DFT results

N1 Sc4 Se3 [#221] by PET-OMAD-S (machine-learned potential) (remark: doubtful: the cell and its end members may not have kept one structure) → E<sub>mix</sub> (ref. ScSe and ScN, both Fm-3m) 328.1 meV per atom